DFT results

AlGaSe5 in I-4, #82
functional: PBEsol+D3(BJ)
volume: 22.1 Å³/atom

AlMg2NO2 in Cmc21, #36
functional: r2SCAN
energy of formation: -2.40 eV/atom

BiGaO3 in Cm, #8, (001) in-plane biaxial strain of +1%
functional: HSE06
calculated band gap: 3.54 eV

C2N2Ti3V in R-3m, #166
functional: PET-OMat-S (machine-learned potential)
remark: without LO-TO splitting
top optical phonon: 700 cm-1

CrCuSe2 in R3m, #160
functional: r2SCAN+rVV10
net moment: 0.75 μB/atom

Ta2VC2Si in I4mm
functional: r2SCAN
energy of formation: -0.31 eV/atom

Ge3RuSiW in Amm2, #38
functional: r2SCAN
density: 10.06 g/cm³
mean distance to the nearest neighbour: 2.633 Å
lattice constant a: 4.645 Å
lattice constant b: 4.638 Å
lattice constant c: 8.135 Å
mean distance from the Ru site to its 10 nearest neighbours: 2.692 Å

MoTa in C2/m, #12
functional: PBEsol
volume: 16.4 Å³/atom

NiPd2Ti in P4/mmm, #123, at 9 GPa
functional: HSE06
volume: 13.1 Å³/atom

In4NP2Sb in P-4m2, #115
functional: HSE06
remark: without LO-TO splitting
top optical phonon: 392 cm-1

CaTi2O4-type Al2MgO4
functional: evGW0@r2SCAN
calculated smallest direct gap: 8.647 eV

O2PbSr in Pmc21, #26
functional: rVV10
remark: doubtful: the cell and its end members may not have kept one structure
energy of mixing from PbO and SrO in the Pbcm structure: 4.072 meV/atom